Computed values

Crystal & Space group & System & Functional & Remark & Result \\
\hline
GaN & - & V_N–In_Ga pair, total magnetization (μB): 0 for q = +3, 1 for q = +2 & DD-r2SCAN + one-dimensional multiphonon theory with HSE06 coupling & the repulsion is overstated; depends on where the coupling is taken; such values missed their lab check badly, and real capture can be far faster & hole capture cross section by direct multiphonon emission at 300 K for the defect in charge state +2 7.5e-22 cm² \\
monoclinic ZrO₂ & - & Ge_Zr center, total magnetization (μB): 1 for q = +1, 0 for q = 0 & HSE06 + one-dimensional multiphonon theory & the host also self-traps holes; from an extrapolated curve; such values missed their lab check badly, and real capture can be far faster & hole capture cross section by direct multiphonon emission at 300 K for the defect in charge state 0 1.4e-16 cm²; hole capture cross section by direct multiphonon emission at 150 K for the defect in charge state 0 1.5e-16 cm²; hole capture cross section by direct multiphonon emission at 450 K for the defect in charge state 0 1.3e-16 cm²; hole capture coefficient Cp at 300 K by direct multiphonon capture, initial charge state 0 8.9e-10 cm³/s; local Arrhenius activation energy of the cross-section for capturing a hole at charge 0, near 300 K 0.00 eV \\
4H-SiC & - & Rhᵢ center, spin magnetic moments of 2 and 1 μB in charge states +1 and 0, respectively, metastable in charge state +1 & HISS + one-dimensional multiphonon theory with HSE06 coupling & from an extrapolated curve; such values missed their lab check badly, and real capture can be far faster & hole capture cross section by direct multiphonon emission at 300 K for the defect in charge state 0 1.9e-19 cm² \\
beta-Si₃N₄ & - & Oᵢ–Hᵢ pair, spin magnetic moments of 1 and 0 μB in charge states -2 and -3, respectively, metastable in charge state -2 & HISS + one-dimensional multiphonon theory with HSE06 coupling & one charge is never the lowest (negative U); the pair isn't bound at some charges; the repulsion is overstated; such values missed their lab check badly, and real capture can be far faster & electron capture cross-section σn at 300 K via direct multiphonon emission, defect charge q = -2 before capture 1e-22 cm² \\
monoclinic HfO2 & P21/c & Nb on Hf's site next to a vacancy of O, on the O site with 4 Hf neighbours at a mean 2.20 Å, net spin 2 μB at charge -1 and 1 μB at charge -2 & HISS + one-dimensional multiphonon theory with HSE06 coupling & such values missed their lab check badly, and real capture can be far faster & electron capture cross-section σn at 300 K via direct multiphonon emission, defect charge q = -1 before capture 5.7e-18 cm² \\
α-Al2O3 & R-3c & P on O's site, net spin 1 μB at charge +2 and 0 μB at charge +1, in a metastable form at charge +1 & HISS + one-dimensional multiphonon theory with HSE06 coupling & one charge is never the lowest (negative U); from an extrapolated curve; depends on where the coupling is taken; such values missed their lab check badly, and real capture can be far faster & hole capture cross section by direct multiphonon emission at 300 K for the defect in charge state +1 1.7e-24 cm² \\
quartz (SiO₂) & P3₂21 & Cr_Si center, spin magnetic moments of 3 and 4 μB in charge states -1 and -2, respectively, metastable in charge state -2 & DD-r2SCAN + one-dimensional multiphonon theory with HSE06 coupling & other routes probably dominate; the repulsion is overstated; such values missed their lab check badly, and real capture can be far faster & electron capture cross-section σn at 300 K via direct multiphonon emission, defect charge q = -1 before capture 2.1e-23 cm² \\
Si & - & Sn_Si–Pt_Si pair, total magnetization (μB): 1 for q = +1, 0 for q = 0 & HSE06 + one-dimensional multiphonon theory & the spin is unsure; from an extrapolated curve; such values missed their lab check badly, and real capture can be far faster & hole capture cross section by direct multiphonon emission at 300 K for the defect in charge state 0 6.1e-15 cm²; hole capture cross section by direct multiphonon emission at 150 K for the defect in charge state 0 1.6e-15 cm²; hole capture cross section by direct multiphonon emission at 450 K for the defect in charge state 0 1e-14 cm²; hole capture coefficient Cp at 300 K by direct multiphonon capture, initial charge state 0 9.4e-08 cm³/s; local Arrhenius activation energy of the cross-section for capturing a hole at charge 0, near 300 K 0.04 eV \\
β-Ga₂O₃ & - & Ni_Ga center, gallium site having 6 oxygen neighbours, mean distance 2.00 Å, excess of spin-up over spin-down worth 1 μB at charge 0 and 2 μB at charge -1 & HISS + one-dimensional multiphonon theory with HSE06 coupling & a lower electronic state was found; depends on where the coupling is taken; such values missed their lab check badly, and real capture can be far faster & electron capture cross-section σn at 300 K via direct multiphonon emission, defect charge q = 0 before capture 1.2e-22 cm² \\
AlN & - & Cᵢ center, spin magnetic moments of 1 and 0 μB in charge states -1 and -2, respectively, metastable in charge state -1 & HISS + one-dimensional multiphonon theory with HSE06 coupling & such values missed their lab check badly, and real capture can be far faster & electron capture cross-section σn at 300 K via direct multiphonon emission, defect charge q = -1 before capture 1.4e-22 cm² \\
GaAs & - & Pt_Ga center, total magnetization (μB): 0 for q = -1, 1 for q = -2 & HISS + one-dimensional multiphonon theory with HSE06 coupling & the spin is unsure; a lower electronic state was found; the carrier changes its orbital on the way; such values missed their lab check badly, and real capture can be far faster & electron capture cross-section σn at 300 K via direct multiphonon emission, defect charge q = -1 before capture 1.7e-18 cm² \\
HfSiO4 & I41/amd & vacancy of O, net spin 0 μB at charge 0 and 1 μB at charge -1 & HSE06 + one-dimensional multiphonon theory & one charge is never the lowest (negative U); the carrier changes its orbital on the way; from an extrapolated curve; near or past the s-wave limit, so it only shows fast capture; depends on where the coupling is taken; such values missed their lab check badly, and real capture can be far faster & electron capture cross-section σn at 300 K via direct multiphonon emission, defect charge q = 0 before capture 4.5e-15 cm²; electron capture cross-section σn at 150 K via direct multiphonon emission, defect charge q = 0 before capture 3.5e-15 cm²; electron capture cross-section σn at 450 K via direct multiphonon emission, defect charge q = 0 before capture 4.9e-15 cm²; direct multiphonon rate coefficient for electron capture at T = 300 K into the defect with initial charge q = 0 2.1e-08 cm³/s; apparent activation energy for thermally activated electron capture, from σn(T) near 300 K, capture at charge 0 0.01 eV \\